Task: estimate the PBE0 result for Ga3AlN4 (#215) (remark: doubtful: it includes the strain energy of another functional's geometry).
Answer: E_mix (ref. GaN and AlN, both F-43m) 0.755 meV/atom

Task: estimate the HSE06 result for CuAu-ordered GaAlN2 (remark: doubtful: it includes the strain energy of another functional's geometry).
Answer: E_mix (ref. GaN and AlN, both F-43m) 0.970 meV/atom

Task: estimate the HSE06 result for GaAl3N4 (#215) (remark: doubtful: it includes the strain energy of another functional's geometry).
Answer: E_mix (ref. GaN and AlN, both F-43m) 0.367 meV/atom